DFT results

According to r2SCAN+SOC, ScIr2Ga4 in R-3m has a formation energy of -0.7 eV/atom.
According to PBEsol+D3(BJ), tetragonal KHI2 in I4/mcm has an elastic constant C13 of 8.41 GPa, an elastic constant C33 of 16.95 GPa, an elastic constant C44 of 4.46 GPa, a Poisson's ratio (Hill average) of 0.290, a longitudinal speed of sound in a polycrystal of 2.490 km/s and a transverse speed of sound in a polycrystal of 1.355 km/s.
At the PET-OMat-S+D3(BJ) (machine-learned potential) level, Cd3Zn2SeTe4 in I-4m2 shows a lowest optical phonon at the zone centre (negative if imaginary) of 26.80 cm⁻¹.
According to LDA, hexagonal TiPdGe in P-62m (+1% axial strain in the [11-20] direction) has a density of states within about 0.2 eV of the Fermi level of 0.539 states/eV per atom.
At the r2SCAN level, monoclinic Nb2Mo4IrPt in Pm shows a mean distance from the Pt site to its 12 nearest neighbours of 2.825 Å.
According to rMS-RPBEl, cubic ZrTa2 in Fd-3m has a formation energy of 0.1 eV/atom.
According to HSE06, TaPt6Al in P4/mmm has an elastic constant C33 of 364.6 GPa, an elastic constant C44 of 135.1 GPa, a Poisson's ratio (Hill average) of 0.315, a longitudinal speed of sound in a polycrystal of 4.658 km/s, a transverse speed of sound in a polycrystal of 2.422 km/s and an elastic Debye temperature of 326.4 K.
According to SOGGA, tetragonal MoAl4 in I4/m has a volume of 15 Å³/atom.